With MACE-MPA-0 (machine-learned potential), we obtain for Nb2CuCo [P4/mmm, No. 123] an atomic volume of 15 Å3/atom.
With r2SCAN, we obtain for LaGa3Te4 [I422, No. 97] an atomic volume of 28 Å3/atom.